Simulation summary

| Crystal | Case | Theory | Remark | Nearest-neighbor Y-Sb distance (charge state 0) [Å] | Displacement of Y from the lattice site in charge state 0 [Å] | Nearest-neighbor Y-Al distance (charge state -1) [Å] | Displacement of Y from the lattice site in charge state -1 [Å] |
|---|---|---|---|---|---|---|---|
| aluminium antimonide | Y_Al center | r²SCAN+rVV10 | this charge state isn't settled | 2.93 | 2.00 | 2.91 | 2.28 |